transition-state theory with Eckart tunneling on PW6B95-D3(BJ)//ωB97X-D3(BJ) run on gas-phase abstraction Al(CH3CH(CH3)O)(CH3)2 + CF3 → Al(CH3CH(CH3)O)(CH2)(CH3) + CHF3 finished: base-10 logarithm of the limiting high-pressure rate constant k_∞ in cm³ molecule⁻¹ s⁻¹ at 100 °C = -18.5, base-10 logarithm of the limiting high-pressure rate constant k_∞ in cm³ molecule⁻¹ s⁻¹ at 200 °C = -17.9, base-10 logarithm of the limiting high-pressure rate constant k_∞ in cm³ molecule⁻¹ s⁻¹ at 300 °C = -17.5, base-10 logarithm of the limiting high-pressure rate constant k_∞ in cm³ molecule⁻¹ s⁻¹ at 400 °C = -17.2
transition-state theory with Eckart tunneling on CCSD(T)//ωB97X-D3(BJ) run on vapor-phase conversion of WH₃Cl₃ and SiH₄ into WH₄Cl₂ and SiH₃Cl by exchange of ligands (remark: not checked against measurements; its basis overbinds saddles with such heavy atoms, so the barrier is probably too low) finished: base-10 logarithm of the limiting high-pressure rate constant k_∞ in cm³ molecule⁻¹ s⁻¹ at 100 °C = -22.7, base-10 logarithm of the limiting high-pressure rate constant k_∞ in cm³ molecule⁻¹ s⁻¹ at 200 °C = -20.7, base-10 logarithm of the limiting high-pressure rate constant k_∞ in cm³ molecule⁻¹ s⁻¹ at 300 °C = -19.3, base-10 logarithm of the limiting high-pressure rate constant k_∞ in cm³ molecule⁻¹ s⁻¹ at 400 °C = -18.4
transition-state theory with Eckart tunneling on r2SCAN-D4//ωB97X-D3(BJ) run on the gas-phase protolysis Rh(EtCp)(CO)2 + PH3 → Rh(PH2)(CO)2 + EtCpH, EtCpH: 1-ethylcyclopentadiene (remark: the same calculation in ωB97M-V missed its lab check on rates) finished: base-10 logarithm of the limiting high-pressure rate constant k_∞ in cm³ molecule⁻¹ s⁻¹ at 100 °C = -26.4, base-10 logarithm of the limiting high-pressure rate constant k_∞ in cm³ molecule⁻¹ s⁻¹ at 200 °C = -22.4, base-10 logarithm of the limiting high-pressure rate constant k_∞ in cm³ molecule⁻¹ s⁻¹ at 300 °C = -20.4, base-10 logarithm of the limiting high-pressure rate constant k_∞ in cm³ molecule⁻¹ s⁻¹ at 400 °C = -19.3
transition-state theory with Eckart tunneling on PW6B95-D3(BJ)//ωB97X-D3(BJ) run on gas-phase ligand exchange Ir(acac)(cod) + AlI3 → Ir(cod)I + Al(acac)I2, acac: acetylacetonate, cod: 1,5-cyclooctadiene (remark: not checked against measurements; overstated, as the saddle lies below the reactants; the pair may be trapped as a complex) finished: base-10 logarithm of the limiting high-pressure rate constant k_∞ in cm³ molecule⁻¹ s⁻¹ at 100 °C = -9.8, base-10 logarithm of the limiting high-pressure rate constant k_∞ in cm³ molecule⁻¹ s⁻¹ at 200 °C = -9.8, base-10 logarithm of the limiting high-pressure rate constant k_∞ in cm³ molecule⁻¹ s⁻¹ at 300 °C = -10.3, base-10 logarithm of the limiting high-pressure rate constant k_∞ in cm³ molecule⁻¹ s⁻¹ at 400 °C = -11.2
transition-state theory with Eckart tunneling on r2SCAN-D4//ωB97X-D3(BJ) run on gas-phase protolysis Ru(CH2CHCH2)2(cod) + CH3OH → Ru(CH2CHCH2)(CH3O)(cod) + CH3CHCH2, cod: 1,5-cyclooctadiene (remark: the same calculation in ωB97M-V missed its lab check on rates) finished: base-10 logarithm of the limiting high-pressure rate constant k_∞ in cm³ molecule⁻¹ s⁻¹ at 100 °C = -23.4, base-10 logarithm of the limiting high-pressure rate constant k_∞ in cm³ molecule⁻¹ s⁻¹ at 200 °C = -21.6, base-10 logarithm of the limiting high-pressure rate constant k_∞ in cm³ molecule⁻¹ s⁻¹ at 300 °C = -20.3, base-10 logarithm of the limiting high-pressure rate constant k_∞ in cm³ molecule⁻¹ s⁻¹ at 400 °C = -19.4
transition-state theory with Eckart tunneling on PW6B95-D3(BJ)//ωB97X-D3(BJ) (ωB97X-V for some structures) run on gas-phase protolysis Ru(Me-amd)2(CO)2 + HN(CH3)2 → Ru(N(CH3)2)(Me-amd)(CO)2 + HMe-amd, HMe-amd: N,N'-dimethylacetamidine, Me-amd: N,N'-dimethylacetamidinate (remark: the same calculation in ωB97M-V missed its lab check on rates; in ωB97M-V at 300 °C it's limited by the products' separation, so only an upper bound; overstated, as the saddle lies below the reactants) finished: base-10 logarithm of the limiting high-pressure rate constant k_∞ in cm³ molecule⁻¹ s⁻¹ at 100 °C = -23.7, base-10 logarithm of the limiting high-pressure rate constant k_∞ in cm³ molecule⁻¹ s⁻¹ at 200 °C = -20.3, base-10 logarithm of the limiting high-pressure rate constant k_∞ in cm³ molecule⁻¹ s⁻¹ at 300 °C = -18.0, base-10 logarithm of the limiting high-pressure rate constant k_∞ in cm³ molecule⁻¹ s⁻¹ at 400 °C = -16.4
transition-state theory with Eckart tunneling on PBE0-D3(BJ)//ωB97X-D3(BJ) run on vapor-phase conversion of SiH(OCH₃)₃ and SiH₄ into SiH₂(OCH₃)₂ and SiH₃OCH₃ by exchange of ligands (remark: not checked against measurements; part of the path wasn't followed, so the barrier may be higher) finished: base-10 logarithm of the limiting high-pressure rate constant k_∞ in cm³ molecule⁻¹ s⁻¹ at 100 °C = -28.5, base-10 logarithm of the limiting high-pressure rate constant k_∞ in cm³ molecule⁻¹ s⁻¹ at 200 °C = -25.4, base-10 logarithm of the limiting high-pressure rate constant k_∞ in cm³ molecule⁻¹ s⁻¹ at 300 °C = -23.4, base-10 logarithm of the limiting high-pressure rate constant k_∞ in cm³ molecule⁻¹ s⁻¹ at 400 °C = -21.9
transition-state theory with Eckart tunneling on CCSD(T)//ωB97X-D3(BJ) run on vapor-phase conversion of SiH₂I₂ and In(CH₃)₃ into SiHI₂CH₃ and InH(CH₃)₂ by exchange of ligands (remark: not checked against measurements; part of the path wasn't followed, so the barrier may be higher; its basis overbinds saddles with such heavy atoms, so the barrier is probably too low) finished: base-10 logarithm of the limiting high-pressure rate constant k_∞ in cm³ molecule⁻¹ s⁻¹ at 100 °C = -26.1, base-10 logarithm of the limiting high-pressure rate constant k_∞ in cm³ molecule⁻¹ s⁻¹ at 200 °C = -23.9, base-10 logarithm of the limiting high-pressure rate constant k_∞ in cm³ molecule⁻¹ s⁻¹ at 300 °C = -22.5, base-10 logarithm of the limiting high-pressure rate constant k_∞ in cm³ molecule⁻¹ s⁻¹ at 400 °C = -21.5
transition-state theory with Eckart tunneling on PW6B95-D3(BJ)//ωB97X-D3(BJ) run on the gas-phase abstraction Ti(N(CH3)2)2Cl2 + H → Ti(N(CH3)2)2Cl + HCl (remark: not checked against measurements; a lower saddle may exist) finished: base-10 logarithm of the limiting high-pressure rate constant k_∞ in cm³ molecule⁻¹ s⁻¹ at 100 °C = -15.2, base-10 logarithm of the limiting high-pressure rate constant k_∞ in cm³ molecule⁻¹ s⁻¹ at 200 °C = -14.5, base-10 logarithm of the limiting high-pressure rate constant k_∞ in cm³ molecule⁻¹ s⁻¹ at 300 °C = -13.9, base-10 logarithm of the limiting high-pressure rate constant k_∞ in cm³ molecule⁻¹ s⁻¹ at 400 °C = -13.4
transition-state theory with Eckart tunneling on ωB97M-V//ωB97X-D3(BJ) run on Cl + SiCl(CH₃)₃ → HCl + SiCl(CH₂)(CH₃)₂ (abstraction, gas phase) finished: base-10 logarithm of the limiting high-pressure rate constant k_∞ in cm³ molecule⁻¹ s⁻¹ at 100 °C = -11.0, base-10 logarithm of the limiting high-pressure rate constant k_∞ in cm³ molecule⁻¹ s⁻¹ at 200 °C = -11.2, base-10 logarithm of the limiting high-pressure rate constant k_∞ in cm³ molecule⁻¹ s⁻¹ at 300 °C = -11.2, base-10 logarithm of the limiting high-pressure rate constant k_∞ in cm³ molecule⁻¹ s⁻¹ at 400 °C = -11.2
transition-state theory with Eckart tunneling on CCSD(T)//ωB97X-D3(BJ) run on gas-phase oxidative-addition pathway from Pt(CH₃)₂(CO) + HBr to PtH(CH₃)₂Br(CO) (remark: the same calculation in ωB97M-V missed its lab check on rates; part of the path wasn't followed, so the barrier may be higher; overstated, as the saddle lies below the reactants; may be far slower at low pressure; its basis overbinds saddles with such heavy atoms, so the barrier is probably too low) finished: base-10 logarithm of the limiting high-pressure rate constant k_∞ in cm³ molecule⁻¹ s⁻¹ at 100 °C = -9.6, base-10 logarithm of the limiting high-pressure rate constant k_∞ in cm³ molecule⁻¹ s⁻¹ at 200 °C = -9.7, base-10 logarithm of the limiting high-pressure rate constant k_∞ in cm³ molecule⁻¹ s⁻¹ at 300 °C = -10.1, base-10 logarithm of the limiting high-pressure rate constant k_∞ in cm³ molecule⁻¹ s⁻¹ at 400 °C = -10.5
transition-state theory with Eckart tunneling on PBE0-D3(BJ)//ωB97X-D3(BJ) run on gas-phase protolysis PtH(CH3)(cod) + H2 → PtH2(cod) + CH4, cod: 1,5-cyclooctadiene (remark: the same calculation in ωB97M-V missed its lab check on rates) finished: base-10 logarithm of the limiting high-pressure rate constant k_∞ in cm³ molecule⁻¹ s⁻¹ at 100 °C = -25.6, base-10 logarithm of the limiting high-pressure rate constant k_∞ in cm³ molecule⁻¹ s⁻¹ at 200 °C = -22.9, base-10 logarithm of the limiting high-pressure rate constant k_∞ in cm³ molecule⁻¹ s⁻¹ at 300 °C = -21.1, base-10 logarithm of the limiting high-pressure rate constant k_∞ in cm³ molecule⁻¹ s⁻¹ at 400 °C = -19.8
transition-state theory with Eckart tunneling on PBE0-D3(BJ)//ωB97X-D3(BJ) run on gas-phase protolysis Ru(EtCp)(dmpd) + HCOOH → Ru(HCOO)(dmpd) + EtCpH, EtCpH: 1-ethylcyclopentadiene, dmpd: 2,4-dimethylpentadienyl (remark: the same calculation in ωB97M-V missed its lab check on rates) finished: base-10 logarithm of the limiting high-pressure rate constant k_∞ in cm³ molecule⁻¹ s⁻¹ at 100 °C = -36.4, base-10 logarithm of the limiting high-pressure rate constant k_∞ in cm³ molecule⁻¹ s⁻¹ at 200 °C = -31.9, base-10 logarithm of the limiting high-pressure rate constant k_∞ in cm³ molecule⁻¹ s⁻¹ at 300 °C = -28.8, base-10 logarithm of the limiting high-pressure rate constant k_∞ in cm³ molecule⁻¹ s⁻¹ at 400 °C = -26.7
transition-state theory with Eckart tunneling on PBE0-D3(BJ)//ωB97X-D3(BJ) run on F + Ga(C₂H₅)₃ → HF + Ga(CH₃CH)(C₂H₅)₂ (abstraction, gas phase) (remark: in ωB97M-V at 300 °C it's limited by collisions, so only an upper bound; overstated, as the saddle lies below the reactants; the pair may be trapped as a complex) finished: base-10 logarithm of the limiting high-pressure rate constant k_∞ in cm³ molecule⁻¹ s⁻¹ at 100 °C = -9.3, base-10 logarithm of the limiting high-pressure rate constant k_∞ in cm³ molecule⁻¹ s⁻¹ at 200 °C = -9.2, base-10 logarithm of the limiting high-pressure rate constant k_∞ in cm³ molecule⁻¹ s⁻¹ at 300 °C = -9.2, base-10 logarithm of the limiting high-pressure rate constant k_∞ in cm³ molecule⁻¹ s⁻¹ at 400 °C = -9.1
transition-state theory with Eckart tunneling on CCSD(T)//ωB97X-D3(BJ) run on gas-phase conversion of WF₆ to W(CH₃S)F₅ via protonolysis by CH₃SH with release of HF (remark: the same calculation in ωB97M-V missed its lab check on rates; its basis overbinds saddles with such heavy atoms, so the barrier is probably too low) finished: base-10 logarithm of the limiting high-pressure rate constant k_∞ in cm³ molecule⁻¹ s⁻¹ at 100 °C = -27.9, base-10 logarithm of the limiting high-pressure rate constant k_∞ in cm³ molecule⁻¹ s⁻¹ at 200 °C = -25.0, base-10 logarithm of the limiting high-pressure rate constant k_∞ in cm³ molecule⁻¹ s⁻¹ at 300 °C = -23.0, base-10 logarithm of the limiting high-pressure rate constant k_∞ in cm³ molecule⁻¹ s⁻¹ at 400 °C = -21.7
transition-state theory with Eckart tunneling on PBE0-D3(BJ)//ωB97X-D3(BJ) run on gas-phase abstraction by CH₃ from Sn(N(CH₃)₂)4, giving Sn(CH₃NCH₂)(N(CH₃)₂)3 + CH₄ finished: base-10 logarithm of the limiting high-pressure rate constant k_∞ in cm³ molecule⁻¹ s⁻¹ at 100 °C = -14.4, base-10 logarithm of the limiting high-pressure rate constant k_∞ in cm³ molecule⁻¹ s⁻¹ at 200 °C = -14.1, base-10 logarithm of the limiting high-pressure rate constant k_∞ in cm³ molecule⁻¹ s⁻¹ at 300 °C = -13.8, base-10 logarithm of the limiting high-pressure rate constant k_∞ in cm³ molecule⁻¹ s⁻¹ at 400 °C = -13.5